In3Ga4Sb3As4 (R3m, no. 160), (10-10) plane strained biaxially by -2% by DFT-r2SCAN → strain along the (10-10) plane normal 1.489 %
Cu-Sn compound Cu6Sn (R-3m, no. 166), (10-10) plane strained biaxially by +1.5% by DFT-r2SCAN → strain along the (10-10) plane normal -2.046 %